Calculated properties

r²SCAN+D4 predicts that the (100) surface of α-ThCl4 (12.9 Å film) has a valence band maximum below the vacuum level of 8.63 eV.
r2SCAN predicts that a neutral Ti vacancy defect (site 2 of 2) in orthorhombic Ti2HfSiO8 [Imm2] (48-atom cell) (remark: doubtful: the cell's symmetry or starting geometry may have kept it from a lower structure) has an average outward breathing displacement of the defect's nearest neighbours of 0.249 Å and a max. displacement of host atoms of 0.445 Å.